Simulation summary

Q: What does ωB97M-V/SMD//B3LYP-D4 give for the aqueous cleavage of the Si-C bond of SiF3-CH3 (a cluster model of a low-k organosilicate) by water (2 further explicit waters, in pure water, associative path) (remark: this method missed its lab check)?
A: The electronic energy ΔE of the prereaction complex referenced to the free reactants is -14.9 kJ mol⁻¹, the electronic energy of transition state 1 (silicon–oxygen bond formation) referenced to the infinitely separated reactants is -13.4 kJ mol⁻¹, the electronic energy of adduct IM1 with respect to the separated reactants is -22.2 kJ mol⁻¹, the ΔE_elec of the H-transfer transition state TS2 vs. separated reactants is -5.1 kJ mol⁻¹, the electronic energy of the second intermediate (adduct) relative to the isolated reactants is -11.6 kJ mol⁻¹ and the electronic energy of the third transition state relative to the separated reactants (Si-C breaks and 2 H transfers) is 104.1 kJ/mol.

Q: What does ωB97M-V/SMD//B3LYP-D4 give for the aqueous Si(OH)F₂-OSiH₃ + F⁻ reaction (Si–O cleavage, SiO₂ cluster model) (3 further explicit waters, etchant at 1 mol/L, associative path) (remark: this method missed its lab check)?
A: The electronic energy ΔE of the prereaction complex referenced to the free reactants is -56.4 kJ mol⁻¹, the electronic energy of adduct IM1 with respect to the separated reactants is -89.5 kJ mol⁻¹, the ΔE_el(TS2, Si–O formation) vs. separated reactants is -61.4 kJ mol⁻¹, the electronic energy of the second intermediate (adduct) relative to the isolated reactants is -72.5 kJ mol⁻¹, the ΔE_el for separated reactants → TS3 (2 H transferred) is -29.0 kJ mol⁻¹ and the relative electronic energy of intermediate 3 (adduct, separated reactants as zero) is -52.9 kJ mol⁻¹.

Task: estimate the ωB97M-V/SMD//B3LYP-D4 result for the aqueous GeH(OH)₂-SiH₃ + OH⁻ reaction (Ge–Si cleavage, SiGe cluster model) (3 further explicit waters, etchant at 1 mol/L, associative path) (remark: this method missed its lab check).
Answer: electronic energy ΔE of the prereaction complex referenced to the free reactants -54.7 kJ mol⁻¹, electronic energy of the first transition state (Ge–O bond formation with hydrogen transfer) with respect to the isolated reactants -30.1 kJ mol⁻¹, electronic energy of adduct IM1 with respect to the separated reactants -56.1 kJ mol⁻¹, electronic energy of the germanium–silicon bond cleavage transition state (TS2) referenced to the infinitely separated reactants 10.5 kJ mol⁻¹, electronic energy of the bond-cleaved second intermediate (new substituent at the center) measured from the reactants at infinite separation -2.0 kJ mol⁻¹ and electronic energy of the third transition state (hydrogen transfer) with respect to the separated reactants 18.0 kJ mol⁻¹

Q: What does ωB97M-V/SMD//B3LYP-D4 give for HF-induced Si–O bond breaking in Si(OH)₃-OAs(OH)₂, a model compound for arsenic-doped oxide (AsSG), in water (3 further explicit waters, etchant at 1 mol/L, associative path) (remark: this method missed its lab check)?
A: The electronic energy ΔE of the prereaction complex referenced to the free reactants is -44.1 kJ mol⁻¹, the electronic energy of transition state 1 (silicon–fluorine bond formation) referenced to the infinitely separated reactants is -11.6 kJ mol⁻¹, the electronic energy change on forming the intermediate adduct from the isolated reactants is -36.6 kJ mol⁻¹, the electronic energy ΔE_el of the second TS (H transfer with rupture of the Si–O bond) referenced to the infinitely separated reactants is -20.4 kJ mol⁻¹ and the ΔE_elec of the product complex vs. separated reactants is -69.3 kJ mol⁻¹.

Task: estimate the ωB97M-V/SMD//B3LYP-D4 result for B-O cleavage by aqueous OH⁻ etchant in a B(OH)₂-OSi(OH)₃ cluster model of BSG (borosilicate glass) (3 further explicit waters, etchant at 1 mol/L, associative path) (remark: this method missed its lab check).
Answer: electronic energy ΔE of the prereaction complex referenced to the free reactants -103.3 kJ mol⁻¹, electronic energy of the first transition state (B–O bond formation with hydrogen transfer) with respect to the isolated reactants -69.4 kJ mol⁻¹, electronic energy change on forming the intermediate adduct from the isolated reactants -115.4 kJ mol⁻¹, electronic energy of the boron–oxygen bond cleavage transition state (TS2) referenced to the infinitely separated reactants -71.1 kJ mol⁻¹ and ΔE_elec of the product complex vs. separated reactants -98.1 kJ mol⁻¹

Q: What does ωB97M-V/SMD//B3LYP-D4 give for Ga–N bond cleavage in Ga(OH)₂(H₂O)-NHGa(OH)₂(H₂O) (a cluster model of GaN) by H₃PO₄ in aqueous solution (3 further explicit waters, etchant at 1 mol/L, a path on which the metal first binds the new group) (remark: this method missed its lab check; includes the metal's uptake of water; the metal may hold too few waters; forms with a further bridge, which can be much lower, were left out)?
A: The electronic energy ΔE of the prereaction complex referenced to the free reactants is -107.6 kJ mol⁻¹, the electronic energy of the intermediate (bond intact, new non-water ligand on the metal) relative to separated reactants is -136.4 kJ mol⁻¹, the electronic energy ΔE_el of the second TS (H transfer with rupture of the Ga–N bond) referenced to the infinitely separated reactants is -54.9 kJ mol⁻¹ and the ΔE_elec of the product complex vs. separated reactants is -139.0 kJ mol⁻¹.

Q: What does ωB97M-V/SMD//B3LYP-D4 give for Ge–Si bond cleavage in Ge(OH)₂F-SiH₃ (a cluster model of SiGe) by HF in aqueous solution (3 further explicit waters, etchant at 1 mol/L, associative path) (remark: this method missed its lab check)?
A: The electronic energy ΔE of the prereaction complex referenced to the free reactants is -31.2 kJ mol⁻¹, the E_el(TS1) − E_el(separated reactants) for Ge–F bond formation with 2 H transfers is -27.6 kJ mol⁻¹, the electronic energy change on forming the intermediate adduct from the isolated reactants is -46.4 kJ mol⁻¹, the electronic energy ΔE_el of the second TS (H transfer with rupture of the Ge–Si bond) referenced to the infinitely separated reactants is 138.4 kJ mol⁻¹ and the ΔE_elec of the product complex vs. separated reactants is -49.2 kJ mol⁻¹.

Task: estimate the ωB97M-V/SMD//B3LYP-D4 result for the aqueous cleavage of the Si-O bond of Si(OH)2F-OSiH3 (a cluster model of SiO2) by water (3 further explicit waters, in pure water, associative path) (remark: this method missed its lab check).
Answer: electronic energy ΔE of the prereaction complex referenced to the free reactants -45.5 kJ mol⁻¹, electronic energy of transition state 1 (silicon–oxygen bond formation) referenced to the infinitely separated reactants -22.6 kJ mol⁻¹, electronic energy of adduct IM1 with respect to the separated reactants -27.6 kJ mol⁻¹, ΔE_elec of the H-transfer transition state TS2 vs. separated reactants -12.5 kJ mol⁻¹, electronic energy of the second intermediate (adduct) relative to the isolated reactants -14.5 kJ mol⁻¹ and electronic energy of the third transition state (hydrogen transfer) with respect to the separated reactants -4.3 kJ mol⁻¹

Task: estimate the ωB97M-V/SMD//B3LYP-D4 result for the splitting of the Ti–N bond of Ti(OH)₃-NHTi(OH)₃ (a molecular model of the oxidised surface of titanium nitride) on reaction with H₃PO₄ in water (3 further explicit waters, etchant at 1 mol/L, a path on which the metal first binds the new group) (remark: this method missed its lab check; includes the metal's uptake of water; the metal may hold too few waters; forms with a further bridge, which can be much lower, were left out).
Answer: electronic energy ΔE of the prereaction complex referenced to the free reactants -89.1 kJ mol⁻¹, electronic energy of transition state 1 (titanium–oxygen bond formation) referenced to the infinitely separated reactants -88.4 kJ mol⁻¹, electronic energy of the intermediate (bond intact, new non-water ligand on the metal) relative to separated reactants -153.1 kJ mol⁻¹, electronic energy of the titanium–nitrogen bond cleavage transition state (TS2) referenced to the infinitely separated reactants -90.1 kJ mol⁻¹ and ΔE_elec of the product complex vs. separated reactants -142.6 kJ mol⁻¹

Task: estimate the ωB97M-V/SMD//B3LYP-D4 result for the aqueous cleavage of the Si-O bond of Si(OSiH3)2(CH3)-OSiH3 (a cluster model of a low-k organosilicate) by water (helped by NH3) (3 further explicit waters, etchant at 1 mol/L, associative path) (remark: this method missed its lab check).
Answer: electronic energy ΔE of the prereaction complex referenced to the free reactants -35.0 kJ mol⁻¹, electronic energy of the first transition state (Si–O bond formation with hydrogen transfer) with respect to the isolated reactants 2.9 kJ mol⁻¹, electronic energy change on forming the intermediate adduct from the isolated reactants -28.0 kJ mol⁻¹, electronic energy of the silicon–oxygen bond cleavage transition state (TS2) referenced to the infinitely separated reactants -6.8 kJ mol⁻¹ and ΔE_elec of the product complex vs. separated reactants -39.6 kJ mol⁻¹

Task: estimate the ωB97M-V/SMD//B3LYP-D4 result for the aqueous SiH(GeH₃)₂-GeH₃ + OH⁻ reaction (Si–Ge cleavage, SiGe cluster model) (3 further explicit waters, etchant at 1 mol/L, associative path) (remark: this method missed its lab check).
Answer: electronic energy ΔE of the prereaction complex referenced to the free reactants -22.2 kJ mol⁻¹, electronic energy of transition state 1 (silicon–oxygen bond formation) referenced to the infinitely separated reactants -14.8 kJ mol⁻¹, electronic energy of adduct IM1 with respect to the separated reactants -37.9 kJ mol⁻¹, electronic energy of the bond-cleaved second intermediate (new substituent at the center) measured from the reactants at infinite separation -39.3 kJ mol⁻¹, electronic energy of the third transition state (hydrogen transfer) with respect to the separated reactants -19.6 kJ mol⁻¹ and ΔE_elec of the product complex vs. separated reactants -103.8 kJ mol⁻¹

Task: estimate the ωB97M-V/SMD//B3LYP-D4 result for the aqueous cleavage of the Si-O bond of Si(OH)3-OSO2OH (a cluster model of SiO2 in sulfuric acid) by OH⁻ (3 further explicit waters, etchant at 1 mol/L, associative path) (remark: this method missed its lab check).
Answer: electronic energy ΔE of the prereaction complex referenced to the free reactants -213.2 kJ mol⁻¹, electronic energy of transition state 1 (silicon–oxygen bond formation) referenced to the infinitely separated reactants -184.0 kJ mol⁻¹, electronic energy change on forming the intermediate adduct from the isolated reactants -202.8 kJ mol⁻¹, E_elec of transition state TS2 (Si–O cleavage with 2-fold H transfer) relative to the sum of the isolated reactant energies -183.3 kJ mol⁻¹ and ΔE_elec of the product complex vs. separated reactants -229.1 kJ mol⁻¹

Q: What does ωB97M-V/SMD//B3LYP-D4 give for the aqueous cleavage of the Ge-Si bond of GeH(GeH3)2-SiH3 (a cluster model of SiGe) by water (3 further explicit waters, in pure water, direct path with no adduct) (remark: this method missed its lab check)?
A: The electronic energy ΔE of the prereaction complex referenced to the free reactants is -24.8 kJ mol⁻¹, the electronic energy of the first transition state relative to the separated reactants (Ge-O forms and Ge-Si breaks) is 160.5 kJ/mol, the ΔE_elec(separated reactants → IM, bond cleaved, new group on the centre) is 145.0 kJ mol⁻¹, the electronic energy of the transition state involving 2 hydrogen transfers (TS2) referenced to the infinitely separated reactants is 157.0 kJ mol⁻¹ and the ΔE_elec of the product complex vs. separated reactants is -11.6 kJ mol⁻¹.

Task: estimate the ωB97M-V/SMD//B3LYP-D4 result for the aqueous Ge(SiH₃)₂F-SiH₃ + HF₂⁻ reaction (Ge–Si cleavage, SiGe cluster model) (3 further explicit waters, etchant at 1 mol/L, direct path with no adduct) (remark: this method missed its lab check).
Answer: electronic energy ΔE of the prereaction complex referenced to the free reactants -41.0 kJ mol⁻¹, electronic energy of the transition state relative to the separated reactants (Ge-F forms, Si-F forms, Ge-Si breaks and H transfer) 95.2 kJ/mol and ΔE_elec of the product complex vs. separated reactants -66.5 kJ mol⁻¹

Q: What does ωB97M-V/SMD//B3LYP-D4 give for Ge(OH)₂F-OSiH₃ + H2O (aqueous Ge–O cleavage, SiGe oxide cluster model) (3 further explicit waters, in pure water, associative path) (remark: this method missed its lab check)?
A: The electronic energy ΔE of the prereaction complex referenced to the free reactants is -42.9 kJ mol⁻¹, the electronic energy of transition state 1 (germanium–oxygen bond formation) referenced to the infinitely separated reactants is -39.8 kJ mol⁻¹, the electronic energy of adduct IM1 with respect to the separated reactants is -59.1 kJ mol⁻¹, the ΔE_elec of the H-transfer transition state TS2 vs. separated reactants is -49.7 kJ mol⁻¹, the electronic energy of the second intermediate (adduct) relative to the isolated reactants is -50.2 kJ mol⁻¹ and the electronic energy of the third transition state (hydrogen transfer) with respect to the separated reactants is -35.7 kJ mol⁻¹.

Q: What does ωB97M-V/SMD//B3LYP-D4 give for the aqueous cleavage of the Si-F bond of Si(OSiH3)3-F (a cluster model of fluorinated SiO2) by H3PO4 (3 further explicit waters, etchant at 1 mol/L, associative path) (remark: this method missed its lab check)?
A: The electronic energy ΔE of the prereaction complex referenced to the free reactants is -44.8 kJ mol⁻¹, the electronic energy of transition state 1 (silicon–oxygen bond formation) referenced to the infinitely separated reactants is -28.1 kJ mol⁻¹, the electronic energy change on forming the intermediate adduct from the isolated reactants is -30.9 kJ mol⁻¹, the electronic energy ΔE_el of the second TS (H transfer with rupture of the Si–F bond) referenced to the infinitely separated reactants is -7.0 kJ mol⁻¹ and the ΔE_elec of the product complex vs. separated reactants is -20.9 kJ mol⁻¹.

Q: What does ωB97M-V/SMD//B3LYP-D4 give for the aqueous cleavage of the Si-N bond of Si(NH2)3-NHSiF3 (a cluster model of silicon nitride) by H3PO4 (3 further explicit waters, etchant at 1 mol/L, associative path) (remark: this method missed its lab check)?
A: The electronic energy ΔE of the prereaction complex referenced to the free reactants is -72.2 kJ mol⁻¹, the electronic energy of transition state 1 (silicon–oxygen bond formation) referenced to the infinitely separated reactants is -55.6 kJ mol⁻¹, the electronic energy of adduct IM1 with respect to the separated reactants is -61.6 kJ mol⁻¹, the electronic energy of the transition state involving 3 hydrogen transfers (TS2) referenced to the infinitely separated reactants is -55.0 kJ mol⁻¹, the electronic energy of the second intermediate (adduct) relative to the isolated reactants is -127.8 kJ mol⁻¹ and the electronic energy of the third transition state (hydrogen transfer) with respect to the separated reactants is -65.5 kJ mol⁻¹.

Task: estimate the ωB97M-V/SMD//B3LYP-D4 result for the Si-O bond-breaking step in wet etching of Hf silicate by aqueous H₃PO₄ (cluster model Si(OH)₃-OHf(OH)₃) (3 further explicit waters, etchant at 1 mol/L, associative path) (remark: this method missed its lab check; includes the metal's uptake of water; the metal may hold too few waters; forms with a further bridge, which can be much lower, were left out).
Answer: electronic energy ΔE of the prereaction complex referenced to the free reactants -160.1 kJ mol⁻¹, electronic energy of the first transition state (Si–O bond formation with hydrogen transfer) with respect to the isolated reactants -92.5 kJ mol⁻¹, electronic energy change on forming the intermediate adduct from the isolated reactants -111.1 kJ mol⁻¹, electronic energy of the silicon–oxygen bond cleavage transition state (TS2) referenced to the infinitely separated reactants -94.8 kJ mol⁻¹ and ΔE_elec of the product complex vs. separated reactants -129.6 kJ mol⁻¹

Q: What does ωB97M-V/SMD//B3LYP-D4 give for the aqueous cleavage of the Ga-O bond of Ga(OH)2(H2O)-OGa(OH)2(H2O) (a cluster model of Ga2O3) by oxalic acid (3 further explicit waters, etchant at 1 mol/L, a path on which the metal first binds the new group) (remark: this method missed its lab check; includes the metal's uptake of water; the metal may hold too few waters; forms with a further bridge, which can be much lower, were left out)?
A: The electronic energy ΔE of the prereaction complex referenced to the free reactants is -99.3 kJ mol⁻¹, the electronic energy of transition state 1 (gallium–oxygen bond formation) referenced to the infinitely separated reactants is -86.5 kJ mol⁻¹, the ΔE_el(INT1, bond intact, new non-aqua ligand on the metal) vs. separated reactants is -122.6 kJ mol⁻¹, the electronic energy of the second intermediate (bond intact, new non-water ligand on the metal) relative to separated reactants is -175.9 kJ mol⁻¹, the E_el(TS3, Ga–O breaking and H transfer) − E_el(separated reactants) is -110.9 kJ mol⁻¹ and the ΔE_elec of the product complex vs. separated reactants is -139.8 kJ mol⁻¹.

Task: estimate the ωB97M-V/SMD//B3LYP-D4 result for aqueous Si–O bond cleavage by H2O, assisted by H₃PO₄, in the low-k organosilicate model cluster Si(CH₃)(OH)₂-OSi(OH)₃ (3 further explicit waters, etchant at 1 mol/L, direct path with no adduct) (remark: this method missed its lab check).
Answer: electronic energy ΔE of the prereaction complex referenced to the free reactants -64.7 kJ mol⁻¹, electronic energy of the transition state relative to the separated reactants (Si-O forms, Si-O breaks and 2 H transfers) 9.2 kJ/mol and ΔE_elec of the product complex vs. separated reactants -42.3 kJ mol⁻¹

Q: What does ωB97M-V/SMD//B3LYP-D4 give for the aqueous oxidation of the Si-Si bond of SiH2(OH)-Si(SiH3)(GeH3)2 (a cluster model of SiGe) by peracetic acid (3 further explicit waters, etchant at 1 mol/L, multistep oxidation) (remark: this method missed its lab check)?
A: The electronic energy ΔE of the prereaction complex referenced to the free reactants is -42.3 kJ mol⁻¹, the electronic energy of the first transition state (Si–O bond formation with hydrogen transfer) with respect to the isolated reactants is 14.6 kJ mol⁻¹, the electronic energy change on forming the intermediate adduct from the isolated reactants is -4.2 kJ mol⁻¹, the electronic energy of the second transition state relative to the separated reactants (Si-O forms, Si-Si breaks and O-O breaks) is 8.9 kJ/mol and the ΔE_elec of the product complex vs. separated reactants is -556.0 kJ mol⁻¹.

Q: What does ωB97M-V/SMD//B3LYP-D4 give for splitting of Si(CH₃)(OH)₂–OH (a cluster mimicking low-k organosilica) at the Si–O bond by HF under aqueous conditions (3 further explicit waters, etchant at 1 mol/L, associative path) (remark: this method missed its lab check)?
A: The electronic energy ΔE of the prereaction complex referenced to the free reactants is -35.0 kJ mol⁻¹, the electronic energy of the first transition state (Si–F bond formation with hydrogen transfer) with respect to the isolated reactants is 14.1 kJ mol⁻¹, the electronic energy of adduct IM1 with respect to the separated reactants is -4.0 kJ mol⁻¹, the electronic energy of the transition state involving 2 hydrogen transfers (TS2) referenced to the infinitely separated reactants is 3.0 kJ mol⁻¹, the electronic energy of the second intermediate (adduct) relative to the isolated reactants is -34.6 kJ mol⁻¹ and the relative electronic energy of intermediate 3 (adduct, separated reactants as zero) is -37.2 kJ mol⁻¹.

Task: estimate the ωB97M-V/SMD//B3LYP-D4 result for the aqueous Al(OH)F(H₂O)-OAl(OH)₂(H₂O) + OH⁻ reaction (Al–O cleavage, Al₂O₃ cluster model) (3 further explicit waters, etchant at 1 mol/L, hydrolysis) (remark: this method missed its lab check; includes the metal's uptake of water; the metal may hold too few waters; forms with a further bridge, which can be much lower, were left out).
Answer: electronic energy ΔE of the prereaction complex referenced to the free reactants -157.6 kJ mol⁻¹, ZPE-uncorrected electronic energy of the Al–O scission saddle point relative to the separated-reactant limit -126.7 kJ mol⁻¹ and ΔE_elec of the product complex vs. separated reactants -139.8 kJ mol⁻¹

Q: What does ωB97M-V/SMD//B3LYP-D4 give for the aqueous oxidation of the Si-Ge bond of Si(OSiH3)2(GeH3)-GeH3 (a cluster model of SiGe under its native oxide) by H2O2 (3 further explicit waters, etchant at 1 mol/L, multistep oxidation) (remark: this method missed its lab check)?
A: The electronic energy ΔE of the prereaction complex referenced to the free reactants is -31.1 kJ mol⁻¹, the electronic energy of the first transition state (Si–O bond formation with hydrogen transfer) with respect to the isolated reactants is 7.7 kJ mol⁻¹, the electronic energy change on forming the intermediate adduct from the isolated reactants is 4.9 kJ mol⁻¹, the electronic energy of the second transition state relative to the separated reactants (Ge-O forms, Si-Ge breaks, O-O breaks and 2 H transfers) is 32.7 kJ/mol and the ΔE_elec of the product complex vs. separated reactants is -513.9 kJ mol⁻¹.

Task: estimate the ωB97M-V/SMD//B3LYP-D4 result for the aqueous cleavage of the Si-H bond of Si(SiH3)(OH)2-H (a cluster model of silicon) by water (3 further explicit waters, in pure water, associative path) (remark: this method missed its lab check).
Answer: electronic energy ΔE of the prereaction complex referenced to the free reactants -40.5 kJ mol⁻¹, E_el(TS1) − E_el(separated reactants) for Si–O bond formation with 2 H transfers 36.9 kJ mol⁻¹, electronic energy change on forming the intermediate adduct from the isolated reactants 29.8 kJ mol⁻¹, electronic energy of the second transition state (Si–H bond breaking with hydrogen transfer) with respect to the isolated reactants 51.3 kJ mol⁻¹ and ΔE_elec of the product complex vs. separated reactants -100.5 kJ mol⁻¹

Task: estimate the ωB97M-V/SMD//B3LYP-D4 result for the aqueous cleavage of the Si-N bond of Si(NH2)3-N(CH3)SiH3 (a cluster model of SiCN) by F⁻ (3 further explicit waters, etchant at 1 mol/L, associative path) (remark: this method missed its lab check).
Answer: electronic energy ΔE of the prereaction complex referenced to the free reactants -42.3 kJ mol⁻¹, electronic energy of transition state 1 (silicon–fluorine bond formation) referenced to the infinitely separated reactants -8.5 kJ mol⁻¹, electronic energy of adduct IM1 with respect to the separated reactants -33.4 kJ mol⁻¹, ΔE_elec of the H-transfer transition state TS2 vs. separated reactants -1.0 kJ mol⁻¹, electronic energy of the second intermediate (adduct) relative to the isolated reactants -12.2 kJ mol⁻¹ and E_elec(TS3, Si–N cleavage) − ΣE_elec(isolated reactants) 1.5 kJ mol⁻¹

Task: estimate the ωB97M-V/SMD//B3LYP-D4 result for aqueous Si-Si hydrolysis in SiGe modeled as the SiH₂(OH)-Si(SiH₃)₂GeH₃ cluster (3 further explicit waters, in pure water, direct path with no adduct) (remark: this method missed its lab check).
Answer: electronic energy ΔE of the prereaction complex referenced to the free reactants -37.9 kJ mol⁻¹, electronic energy of the first transition state relative to the separated reactants (Si-O forms, Si-Si breaks and H transfer) 25.4 kJ/mol, ΔE_elec(separated reactants → IM, bond cleaved, new group on the centre) -5.6 kJ mol⁻¹, ΔE_elec of the H-transfer transition state TS2 vs. separated reactants 8.6 kJ mol⁻¹ and ΔE_elec of the product complex vs. separated reactants -120.2 kJ mol⁻¹

Task: estimate the ωB97M-V/SMD//B3LYP-D4 result for the aqueous cleavage of the Si-Si bond of SiH2(SiH3)-SiH3 (a cluster model of silicon) by water (helped by H3PO4) (3 further explicit waters, etchant at 1 mol/L, direct path with no adduct) (remark: this method missed its lab check).
Answer: electronic energy ΔE of the prereaction complex referenced to the free reactants -26.1 kJ mol⁻¹, electronic energy of the transition state relative to the separated reactants (Si-O forms, Si-Si breaks and 3 H transfers) 92.8 kJ/mol and ΔE_elec of the product complex vs. separated reactants -79.7 kJ mol⁻¹

Task: estimate the ωB97M-V/SMD//B3LYP-D4 result for the aqueous cleavage of the B-O bond of B(OH)2-OSi(OH)3 (a cluster model of borosilicate glass) by water (helped by NH4⁺) (3 further explicit waters, etchant at 1 mol/L, associative path) (remark: this method missed its lab check).
Answer: electronic energy ΔE of the prereaction complex referenced to the free reactants -52.7 kJ mol⁻¹, electronic energy of transition state 1 (boron–oxygen bond formation) referenced to the infinitely separated reactants -26.2 kJ mol⁻¹, electronic energy of adduct IM1 with respect to the separated reactants -38.1 kJ mol⁻¹, ΔE_elec of the H-transfer transition state TS2 vs. separated reactants -24.3 kJ mol⁻¹, electronic energy of the second intermediate (adduct) relative to the isolated reactants -23.9 kJ mol⁻¹ and E_el(TS3, B–O breaking and H transfer) − E_el(separated reactants) 0.2 kJ mol⁻¹

Task: estimate the ωB97M-V/SMD//B3LYP-D4 result for Si–Si oxidation by HO₂⁻(aq) in silicon modeled as the Si(SiH₃)₂(OH)-SiH₃ cluster (3 further explicit waters, etchant at 1 mol/L, multistep oxidation) (remark: this method missed its lab check).
Answer: electronic energy ΔE of the prereaction complex referenced to the free reactants -71.6 kJ mol⁻¹, electronic energy of transition state 1 (silicon–oxygen bond formation) referenced to the infinitely separated reactants -47.4 kJ mol⁻¹, electronic energy change on forming the intermediate adduct from the isolated reactants -62.9 kJ mol⁻¹, electronic energy of the second transition state relative to the separated reactants (Si-O forms, Si-Si breaks, O-O breaks and H transfer) -47.5 kJ/mol and ΔE_elec of the product complex vs. separated reactants -590.6 kJ mol⁻¹

Task: estimate the ωB97M-V/SMD//B3LYP-D4 result for the oxidative attack of aqueous HO₂⁻ on the Si–Ge bond of the SiH(GeH₃)(OH)–GeH₃ cluster model of SiGe (3 further explicit waters, etchant at 1 mol/L, multistep oxidation) (remark: this method missed its lab check).
Answer: electronic energy ΔE of the prereaction complex referenced to the free reactants -69.5 kJ mol⁻¹, electronic energy of transition state 1 (silicon–oxygen bond formation) referenced to the infinitely separated reactants -47.5 kJ mol⁻¹, electronic energy change on forming the intermediate adduct from the isolated reactants -67.0 kJ mol⁻¹, electronic energy of the second transition state relative to the separated reactants (Ge-O forms, Si-Ge breaks, O-O breaks and H transfer) -45.4 kJ/mol and ΔE_elec of the product complex vs. separated reactants -522.6 kJ mol⁻¹

Q: What does ωB97M-V/SMD//B3LYP-D4 give for the aqueous cleavage of the Si-O bond of Si(CH3)3-OSi(CH3)3 by water (3 further explicit waters, in pure water, direct path with no adduct) (remark: this method missed its lab check)?
A: The electronic energy ΔE of the prereaction complex referenced to the free reactants is -30.1 kJ mol⁻¹, the electronic energy of the transition state relative to the separated reactants (Si-O forms, Si-O breaks and 4 H transfers) is 109.6 kJ/mol and the ΔE_elec of the product complex vs. separated reactants is -16.0 kJ mol⁻¹.